Computed values

fluorite protactinium(IV) oxide (311) surface, 8.1-Å-thick slab by MS-PBEl (remark: doubtful: it includes the strain energy of another functional's geometry) => surface energy per unit area 1.64 J m⁻²